First-principles data

Task: estimate the r2SCAN result for Au2CLa6 (P21/c, No. 14) (remark: another defect is cheaper).
Answer: lowest antisite pair formation energy 2.78 eV

Q: What does r2SCAN give for the (101) surface of Cu4RbS3 (P4/mmm, No. 123)?
A: The surface formation energy is 0.3 J m-2.

Q: What does HSE06 give for O3SrTh (Pnma, No. 62)?
A: The theoretical direct gap Eg^dir is 5.49 eV.

Q: What does r2SCAN+rVV10 give for Ge2N3Na (Cmc21, No. 36)?
A: The ΔEf is -0.4 eV atom⁻¹.